First-principles data

[CCSD(T)//ωB97X-D3(BJ)] gas-phase ion-pair formation e⁻ + ZnEt(vinyl) → ZnEt⁺ + C2H3⁻ + e⁻ (remark: not checked against measurements): 0 K thermochemical limit for the reaction = 9.81 eV
[PBE0-D3(BJ)//ωB97X-D3(BJ)] gas-phase dissociative electron attachment e⁻ + BHEt → BH + C2H5⁻ (remark: not checked against measurements): 0 K thermochemical limit for the reaction = 4.10 eV